DFT results

At the LDA level, a sheet of GeSSe (-2% biaxial strain in its plane) shows a calculated band gap of 0.00 eV.
At the rev-vdW-DF2 level, a 2D slab of lead selenide shows an ionization energy of 4.54 eV.
At the r²SCAN level, W3Mo5N8 in P3m1 (+0.8% uniaxial strain along [0001]) shows a calculated band gap of 0.00 eV.
According to MACE-MPA-0 (machine-learned potential), ZnSnO$_2$ in #6 (at 16 GPa) has a volume of 12.8 Å³ per atom.